{"compound": "indium antimonide", "system": "(100)-oriented slab, thickness t ≈ 14 Å", "method": "PBE+D3(BJ)", "DOS near EF (about ±0.2 eV) [states/eV per atom]": 0.477}
{"compound": "Hf₂CSi(100) surface", "space_group": "Pmn2₁, #31", "system": "8.0 Å slab", "method": "PBE", "DOS near EF (about ±0.2 eV) [states/eV per atom]": 0.531}
{"compound": "Fe₃Sn", "space_group": "P6₃/mmc, #194", "method": "LDA (VWN)", "DOS near EF (about ±0.2 eV) [states/eV per atom]": 0.737, "spin polarisation near the Fermi level [%]": -20.27, "highest spin moment of any atom [μB]": 2.143, "experimental value": "ordered moment 2.27 μB (D0_19, for Fe, 77 K)"}
{"compound": "WGeSi", "system": "(100) film, about 8 Å thick, with Sn for the outermost Ge", "method": "PBEsol", "DOS near EF (about ±0.2 eV) [states/eV per atom]": 0.532}
{"compound": "molybdenum diphosphide(010) surface", "space_group": "Cmc2₁, #36", "system": "5.6 Å slab", "method": "vdW-DF2", "DOS near EF (about ±0.2 eV) [states/eV per atom]": 0.582}
{"compound": "ordered W₀.₆Mo₀.₄(001) surface", "space_group": "C2/m, #12", "system": "14.9 Å slab", "method": "PBEsol", "DOS near EF (about ±0.2 eV) [states/eV per atom]": 0.687}
{"compound": "hcp Zn", "space_group": "P63/mmc", "system": "(0001) surface, 4.9 Å film", "method": "PBE", "DOS near EF (about ±0.2 eV) [states/eV per atom]": 0.293}
{"compound": "Hf₂ZrSe₄Te₂", "space_group": "C2/m, #12", "system": "atomically thin sheet, 2 monolayers", "method": "PBE+D3(BJ)", "remark": "doubtful", "DOS near EF (about ±0.2 eV) [states/eV per atom]": 0.152}
{"compound": "ZrV2N3", "space_group": "P-3m1", "system": "(10-10) surface, 10.4 Å film", "method": "PBE", "DOS near EF (about ±0.2 eV) [states/eV per atom]": 0.597}
{"compound": "B1 zirconium nitride", "method": "PBE", "DOS near EF (about ±0.2 eV) [states/eV per atom]": 0.327, "mean Fermi velocity ⟨vF⟩ [10⁵ m/s]": 10.33}
{"compound": "perovskite YTiO₃(001) surface", "system": "5.2 Å slab", "method": "PBEsol", "DOS near EF (about ±0.2 eV) [states/eV per atom]": 0.491}
{"compound": "TaNbWC₃", "space_group": "I4mm, #107", "method": "LDA", "DOS near EF (about ±0.2 eV) [states/eV per atom]": 0.378}
{"compound": "WSiC2", "space_group": "P3m1", "system": "(11-20) surface, 7.7 Å film", "method": "LDA", "DOS near EF (about ±0.2 eV) [states/eV per atom]": 0.364}
{"compound": "indium(III) telluride", "space_group": "R3̄m, #166", "system": "atomically thin sheet, 3 monolayers", "method": "PBE+D3(BJ)", "DOS near EF (about ±0.2 eV) [states/eV per atom]": 0.318}
{"compound": "Hf₂CO(101̄0) surface", "space_group": "R3̄m, #166", "system": "3.7 Å slab", "method": "r2SCAN", "DOS near EF (about ±0.2 eV) [states/eV per atom]": 0.577}
{"compound": "FeB-type TiSi", "space_group": "Pnma", "system": "(010) surface, 7.3 Å film", "method": "PBE", "DOS near EF (about ±0.2 eV) [states/eV per atom]": 0.687}
{"compound": "NbWO₄", "space_group": "I4̄m2, #119", "method": "RPBE", "DOS near EF (about ±0.2 eV) [states/eV per atom]": 0.245}
{"compound": "gallium antimonide(100) surface", "space_group": "I4̄m2, #119", "system": "10.9 Å slab", "method": "r2SCAN", "DOS near EF (about ±0.2 eV) [states/eV per atom]": 0.333}
{"compound": "HfTi5N6", "space_group": "C2/m", "system": "(100) surface, 12.9 Å film", "method": "PBE", "DOS near EF (about ±0.2 eV) [states/eV per atom]": 0.444}
{"compound": "Ti2SeS", "space_group": "Imm2", "system": "(100) surface, 4.9 Å film", "method": "rev-vdW-DF2", "DOS near EF (about ±0.2 eV) [states/eV per atom]": 0.862}
{"compound": "SrHf₅(110) surface", "space_group": "P2/m, #10", "system": "8.3 Å slab", "method": "r2SCAN", "DOS near EF (about ±0.2 eV) [states/eV per atom]": 1.239}
{"compound": "PtPdMg₂(010) surface", "space_group": "C2/m, #12", "system": "9.0 Å slab", "method": "PBE", "DOS near EF (about ±0.2 eV) [states/eV per atom]": 0.431}
{"compound": "Ta₃CN₂(010) surface", "space_group": "Amm2, #38", "system": "4.6 Å slab", "method": "PBEsol", "DOS near EF (about ±0.2 eV) [states/eV per atom]": 0.993}
{"compound": "TiVGeSi₃", "space_group": "C2, #5", "method": "PBEsol", "DOS near EF (about ±0.2 eV) [states/eV per atom]": 0.337}
{"compound": "L10 NiFe", "space_group": "P4/mmm", "system": "(110) surface, 5.3 Å film", "method": "LDA", "DOS near EF (about ±0.2 eV) [states/eV per atom]": 1.118, "highest spin moment of any atom [μB]": 2.892}
{"compound": "FeB", "space_group": "Pnma", "system": "(001) surface, 7.9 Å film", "method": "LDA", "remark": "doubtful", "DOS near EF (about ±0.2 eV) [states/eV per atom]": 0.705}
{"compound": "rhenium ditelluride(001) surface", "space_group": "Pa3̄, #205", "system": "6.5 Å slab", "method": "PBEsol", "DOS near EF (about ±0.2 eV) [states/eV per atom]": 0.552}
{"compound": "Hf₂ZrCN(112̄0) surface", "space_group": "R3m, #160", "system": "8.1 Å slab", "method": "PBEsol", "DOS near EF (about ±0.2 eV) [states/eV per atom]": 0.743}
{"compound": "Ti₂TaWN₂(110) surface", "space_group": "P4mm, #99", "system": "4.3 Å slab", "method": "PBEsol", "DOS near EF (about ±0.2 eV) [states/eV per atom]": 0.759}
{"compound": "1T'-molybdenum ditelluride", "system": "atomically thin sheet, 2 monolayers", "method": "PBE+D3(BJ)", "DOS near EF (about ±0.2 eV) [states/eV per atom]": 0.322}
{"compound": "FeTeS", "space_group": "P21/c", "system": "(010) surface, 8.9 Å film", "method": "PBE", "remark": "doubtful", "DOS near EF (about ±0.2 eV) [states/eV per atom]": 0.677}
{"compound": "dimanganese arsenide", "system": "(100)-oriented slab, thickness t ≈ 7 Å", "method": "PW91", "DOS near EF (about ±0.2 eV) [states/eV per atom]": 0.714, "spin polarisation near the Fermi level [%]": -0.68, "highest spin moment of any atom [μB]": 2.902}